First-principles data

r²SCAN run on B1 Ga1 In1 P3 in #8 finished: hole mass (harmonic mean over directions) = 0.239 m_e
rVV10 run on I2 La2 Pb1 in #164, 2D form, 3 monolayers (remark: doubtful: the gap is so narrow that the bands may be inverted) finished: hole mass (harmonic mean over directions) = 0.503 m_e
r²SCAN run on Bi1 Ga1 O3 in #14 finished: hole mass (harmonic mean over directions) = 1.799 m_e
TASK run on Al2 N1 P1 in #8 (remark: doubtful) finished: hole mass (harmonic mean over directions) = 0.466 m_e
vdW-DF2 run on cesium hexachlorostannate (Cs2SnCl6) in #164 (remark: doubtful) finished: hole mass (harmonic mean over directions) = 3.458 m_e
GLLB-SC run on Hf2 S2 Se4 Zr1 in #12, 2D form, number of layers: 1 finished: hole mass (harmonic mean over directions) = 0.237 m_e
r²SCAN run on ordered Fr2KI2.5Cl0.5 in #164 (remark: doubtful) finished: hole mass (harmonic mean over directions) = 1.690 m_e
LDA run on Hf2TiS5Se in Cm (remark: doubtful: the gap is so narrow that the bands may be inverted) finished: hole mass (harmonic mean over directions) = 0.242 m_e
r2SCAN+rVV10 run on Ga1 Ir2 Nb2 Sb1 in #122 finished: hole mass (harmonic mean over directions) = 0.415 m_e
vdW-DF2 run on SrGe2I6 in C2/m finished: hole mass (harmonic mean over directions) = 1.099 m_e
HSE06 run on ordered Ga0.75Al0.25As in #42 finished: hole mass (harmonic mean over directions) = 0.166 m_e
r2SCAN+rVV10 run on ordered Sr0.5Ca0.5Mg2O3 in #12 finished: hole mass (harmonic mean over directions) = 0.925 m_e
r²SCAN run on Na2AgAsS4 in I-4 (remark: doubtful: two programs disagree under PBEsol) finished: hole mass (harmonic mean over directions) = 1.247 m_e
PBEsol run on Br2 K3 Na1 O1 in #107 (remark: doubtful) finished: hole mass (harmonic mean over directions) = 1.421 m_e
PBEsol run on Pb4 Sn1 Te5 in #139 finished: hole mass (harmonic mean over directions) = 0.102 m_e, shear modulus (Hill average) = 27.84 GPa, Young's modulus (Hill average) = 69.30 GPa, elastic constant C11 = 81.22 GPa, elastic constant C12 = 50.68 GPa
r²SCAN run on In1 S6 Sb3 in #36 (remark: doubtful) finished: hole mass (harmonic mean over directions) = 1.280 m_e
r2SCAN+D4+SOC run on As2 Hg1 K2 Na2 in #166 finished: hole mass (harmonic mean over directions) = 1.133 m_e
r2SCAN+D3(BJ) run on Sc2S2BrI in Pmm2, sheet, 1 layer finished: hole mass (harmonic mean over directions) = 0.371 m_e
rVV10 run on F6 In1 Rh1 in #12, 2D form, 2 monolayers (remark: doubtful) finished: hole mass (harmonic mean over directions) = 5.895 m_e
r2SCAN+D3(BJ) run on Hf1 O8 Si1 Ti2 in #35 finished: hole mass (harmonic mean over directions) = 2.158 m_e
PBEsol run on lead chromate (PbCrO4) in #88 finished: hole mass (harmonic mean over directions) = 0.983 m_e
PBEsol run on Ba1 Pb3 S3 Se1 in #139 finished: hole mass (harmonic mean over directions) = 0.136 m_e
HISS run on TaOI2 in C2/m (remark: doubtful) finished: hole mass (harmonic mean over directions) = 1.228 m_e
r²SCAN run on Cd1 Cl1 O2 Sb1 in #11 finished: hole mass (harmonic mean over directions) = 1.187 m_e